DFT results

At the r2SCAN+rVV10 level, trigonal AgBiMgCl6 in P-31c shows a mean Bader basin volume (Ag) of 19.8 Å³, a mean Bader basin volume (Bi) of 20.3 Å³, a mean Bader basin volume (Mg) of 5.5 Å³ and a mean Bader basin volume (Cl) of 29.8 Å³.
At the DFT (r2SCAN) level, tetragonal CrFe2Ru in P4/mmm shows a states at the Fermi level per eV per atom of its element (Cr 3d) of 0.76, a states at the Fermi level per eV per atom of its element (Fe 3d) of 0.95 and a states at the Fermi level per eV per atom of its element (Ru 4d) of 0.77.
At the DFT (r2SCAN) level, orthorhombic Ba2Mg3In5 in Ibam shows a theoretical band gap of 0.0 eV.
At the r2SCAN+rVV10 level, monoclinic C3H10N2O3 in P2_1/c shows an electrons per atom (filled shells, N 2p) of 3.9 and a band centre from the valence band top (filled shells, N 2p) of -5.83 eV.
According to r2SCAN+SOC, monoclinic NaAlCr2O8 in C2/m has a valence spin splitting of 0.00 meV, a valence spin splitting coefficient α of 0.00 eV Å, a conduction spin splitting of 0.00 meV and a conduction spin splitting coefficient α of 0.00 eV Å.
At the DFT (r2SCAN) level, rhombohedral Ca3Ni8Zn in R3m shows a volume of 14 Å³ per atom.
At the DFT (r2SCAN) level, trigonal BaAl2GeSi in P3m1 shows a permittivity at 633 nm (ε1) of 14 and a permittivity at 633 nm (ε2) of 8.5.
According to DFT (r2SCAN), tetragonal FeGeOTe in P4/nmm has a states at the Fermi level of 0.25 per eV per atom.
At the DFT (r2SCAN) level, monoclinic Sc8RhGa2 in C2/m shows an elastic constant (C44) of 48.2 GPa, an elastic constant (C55) of 25.3 GPa, an elastic constant (C66) of 48.5 GPa, an elastic constant (C15) of -3.6 GPa, an elastic constant (C25) of -0.4 GPa and an elastic constant (C35) of 9.3 GPa.
According to DFT (r2SCAN), Sc2Co3Sn in P63/mmc has a site moments (Sc) of -0.35 μB and a site moments (Co) of 1.71 μB.
At the DFT (r2SCAN) level, rhombohedral Mg2Al3Sn in R-3m shows a colour CIELAB (L*) of 91, a colour CIELAB (a*) of -1, a colour CIELAB (b*) of -2 and a colour CIELAB (C*) of 2.
According to r2SCAN+rVV10, AgTa4Se6S2 in C2/m has a mean Bader basin volume (Ag) of 18.9 Å³, a mean Bader basin volume (Ta) of 13.8 Å³, a mean Bader basin volume (Se) of 25.4 Å³ and a mean Bader basin volume (S) of 23.7 Å³.